First-principles data

Calculations on CoRhAs2P2 [Pc] with hybrid DFT (HSE06) yield an average distance from Rh to its 7 nearest neighbors of 2.421 Å and an average distance from Co to its 7 nearest neighbors of 2.368 Å.